| formula | system | functional | remark | smallest pseudocubic lattice constant [Å] | bpc (apc ≤ bpc ≤ cpc) [Å] | longest pseudocubic lattice constant [Å] |
|---|---|---|---|---|---|---|
| tetragonal (P42/nmc) Hf0.5Zr0.5O2 with La on 6.25% of the cation sites and P on 6.25% of the cation sites | stress-free, one quasi-random Hf14Zr14La2P2O64 cell | DFT (r2SCAN) | not checked against measurements; the tetragonal cell is distorted, and is tetragonal only on average | 5.114 | 5.139 | 5.231 |
| antipolar orthorhombic Pbca HfO₂ with cation fractions of 6.25% aluminum and 6.25% niobium | fully relaxed, single Hf₂₈Al₂Nb₂O₆₄ SQS | DFT (r2SCAN) | not checked against measurements | 4.974 | 5.041 | 5.199 |
| Ni-doped antipolar orthorhombic Pbca ZrO₂ with 6.25% Ni on the cation sites and 3.12% charge-compensating O vacancies on the O sites | fully relaxed, single Zr₃₀Ni₂O₆₂ SQS | DFT (LDA) | not checked against measurements | 4.976 | 5.044 | 5.185 |
| ZrO₂ in the tetragonal P42/nmc phase with 6.25% yttrium and 6.25% niobium substitution on the cation sublattice | film constrained in plane to the (001) net of the polar phase, biaxially strained by 0%, own lowest-energy orientation, alloy modeled by one Zr₂₈Y₂Nb₂O₆₄ SQS | DFT (r2SCAN) | not checked against measurements | 5.080 | 5.103 | 5.293 |
| orthorhombic HfO₂ (Pbcn, nonpolar) doped with 12.5 cation% V and 6.25 anion% N | fully relaxed, single Hf₂₈V₄O₆₀N₄ SQS | r2SCAN+rVV10 | not checked against measurements | 4.863 | 5.152 | 5.672 |
| Ti-substituted HfO₂ with the tetragonal P42/nmc structure and an Ti cation fraction of 9.38% | fully relaxed, single Hf₂₉Ti₃O₆₄ SQS | hybrid DFT (HSE06) | not checked against measurements; the tetragonal cell is distorted, and is tetragonal only on average | 5.039 | 5.059 | 5.231 |
| tetragonal (P42/nmc) Hf₀.₅Zr₀.₅O₂:Sr with Sr at a cation-site fraction of 3.12% and compensating V_O at an O-site fraction of 1.56% | film constrained in plane to the (001) net of the polar phase, biaxially strained by -1%, own lowest-energy orientation, alloy modeled by one Zr₁₆Hf₁₅SrO₆₃ SQS | r2SCAN+rVV10 | not checked against measurements | 4.996 | 5.106 | 5.209 |
| Ca-doped monoclinic ZrO₂ (P21/c) with Ca on 3.12% of cation sites and charge-compensating vacancies on 1.56% of O sites | film constrained in plane to the (001) net of the polar phase, biaxially strained by +1%, own lowest-energy orientation, alloy modeled by one Zr₃₁CaO₆₃ SQS | r2SCAN+rVV10 | not checked against measurements | 5.115 | 5.253 | 5.326 |
| tetragonal (P42/nmc) Hf0.5Zr0.5O2 with Gd on 12.5% of the cation sites and compensating vacancies on 3.12% of the O sites | clamped to the polar phase's (001) plane at +2% biaxial strain, in its own lowest orientation, one quasi-random Hf14Zr14Gd4O62 cell | DFT (r2SCAN) | not checked against measurements; the tetragonal cell is distorted, and is tetragonal only on average | 5.077 | 5.200 | 5.391 |
| non-polar orthorhombic (Pbcn) HfO2 | clamped to the polar phase's (101) plane at +1% biaxial strain, in its own lowest orientation | DFT (r2SCAN) | not checked against measurements | 5.080 | 5.134 | 5.555 |
| polar orthorhombic (Pca21) HfO2 with Sr on 3.12% of the cation sites and compensating vacancies on 1.56% of the O sites | clamped to the polar phase's (001) plane at -3% biaxial strain, in its own lowest orientation, one quasi-random Hf31SrO63 cell | DFT (r2SCAN) | not checked against measurements | 4.884 | 5.101 | 5.315 |
| Sn-substituted HfO₂ with the tetragonal P42/nmc structure and an Sn cation fraction of 18.8% | fully relaxed, single Hf₂₆Sn₆O₆₄ SQS | DFT (LDA) | not checked against measurements; the tetragonal cell is distorted, and is tetragonal only on average | 5.016 | 5.029 | 5.166 |
| m-HfO₂ (space group P21/c) with substitutional Al at 6.25% and Si at 3.12% of cation sites plus charge-compensating vacancies at 1.56% of O sites | fully relaxed, single Hf₂₉Al₂SiO₆₃ SQS | DFT (PBEsol) | not checked against measurements | 5.088 | 5.122 | 5.285 |
| tetragonal (P42/nmc) Hf0.5Zr0.5O2 with Cr on 6.25% of the cation sites and compensating vacancies on 1.56% of the O sites | stress-free, one quasi-random Hf15Zr15Cr2O63 cell | hybrid DFT (HSE06) | not checked against measurements; the tetragonal cell is distorted, and is tetragonal only on average | 5.068 | 5.088 | 5.206 |
| monoclinic (P21/c) HfO2 with Y on 12.5% of the cation sites and compensating vacancies on 3.12% of the O sites, with the dopants clustered on neighbouring sites | Hf₂₈Y₄O₆₂ cell at its equilibrium lattice parameters | DFT (r2SCAN) | not checked against measurements | 5.170 | 5.196 | 5.333 |
| tetragonal (P42/nmc) ZrO₂:Lu with Lu at a cation-site fraction of 12.5% and compensating V_O at an O-site fraction of 3.12% | fully relaxed, single Zr₂₈Lu₄O₆₂ SQS | hybrid DFT (HSE06) | not checked against measurements | 5.105 | 5.110 | 5.152 |